Simulation summary

- F at the Σ9 (114)[1-10] symmetric tilt grain boundary in bcc Mo, 1.19 solute atoms per nm²: r2SCAN (remark: this method missed its lab check) segregation energy from its most stable site in bulk Mo (negative if bound) (most stable site) -2.78 eV